AgCuScY (P4mm), neutral vacant Sc site (Va_Sc), 32 atoms per supercell, pure elements as reference; PET-MAD-S 1.6 (machine-learned potential); formation energy 1.16 eV